The band of the Si-O stretch of OH bonded to Si (mixed with the motion of the slab's own bonds; 2 modes per cell) at the reacting site after the step O-H* + Si(nPr)Cl3 → O-SiCl3* + C3H8 on α-cristobalite SiO2(101) with 4.9 single silanols per nm² (1.6 nm² cell) was studied in r²SCAN+rVV10 (remark: such values missed their lab check in r2SCAN+rVV10; the product may have lower forms), where its intensity-weighted average harmonic wavenumber equals 971 cm⁻¹ and its harmonic frequency with H replaced by D equals 945 cm⁻¹.